## SiSn (I2$_1$3, #199)
HSEsol results
calculated band gap: 0.00 eV